Calculated properties

compound & case & functional & remark & thermodynamically stable charge state with EF at the valence band maximum of amorphous In2O3 [e] & thermodynamically stable charge state for EF at the a-In2O3 CBM [e] \\
\hline
near-interface Si_In plus H in an a-HfO2/a-In2O3 stack & 3.1 Å into the amorphous In2O3 from interface 1 & r2SCAN meta-GGA & one site in one model; shallow levels aren't counted; includes a wider rearrangement of the stack & 4 & 2 \\